Computed values

formula; symmetry; system; functional; remark; energy of the first inflection in the silicon K-edge XANES in the full core-hole (FCH) approximation [eV]; position of the lowest-energy peak in the silicon K-edge X-ray absorption spectrum calculated with a full 1s core hole [eV]; Si K-edge XANES main peak position with a full core hole [eV]
Co3Si; Cmcm, #63; element: Si, hole: whole; r2SCAN, with a whole hole; may be 1 to 2 eV off in a magnet with no gap; 1839.7; 1844.7; 1844.7